DFT results

1. Th2S3-type titanium sesquioxide, (100) surface, 7.9 Å thick layer: GGA-PBE E_vac − EF 4.4 eV [experiment: Ti2O3 (R-3c): work function 3.9 eV (single crystal, (10-12) face, UHV cleaved)]
2. hexagonal TiPdGe (P-62m, #189), (10-10) surface, 15.4 Å thick layer: GGA-PBEsol E_vac − EF 4.3 eV